Q: What does r2SCAN ΔSCF on r2SCAN+rVV10 geometries give for a C atom (in C9H24N3Zr; bonded to 3 H and N; 3.3 Å above the adsorbate-free surface's top heavy atom) of the adsorbed product of the step O-H* + Zr(NEtMe)4 → O-Zr(NEtMe)3* + HNEtMe on α-cristobalite SiO2(101) slab with single (Q3) silanols at a coverage of 4.9 nm⁻² (coverage 0.61 per nm²) (remark: not checked against measurements; the product may have lower forms)?
A: The core-level C 1s binding-energy shift (relative to C bonded to 3 H and N in gaseous Zr(NEtMe)4) is 0.34 eV, the initial-state part of the C 1s shift (relative to C bonded to 3 H and N in gaseous Zr(NEtMe)4) is 0.75 eV and the final-state (screening) part of the C 1s shift (relative to C bonded to 3 H and N in gaseous Zr(NEtMe)4) is -0.41 eV.